Simulation summary

* orthorhombic Ni2Cu3 (space group Immm): revPBE calculated band gap 0.00 eV
* trigonal Al3SbAs2 (space group P3m1), (11-20) surface, thickness t = 8.3 Å: HSE06@PBE calculated band gap 1.53 eV
* orthorhombic CuAlH4 (space group Cmmm), (100) surface, thickness t = 5.9 Å: PBE+D3(BJ) calculated band gap 0.63 eV
* trigonal SnGe2 (space group P-3m1), (11-20) surface, 8.6-Å-thick slab passivated with hydrogen: DFT-LDA calculated band gap 0.70 eV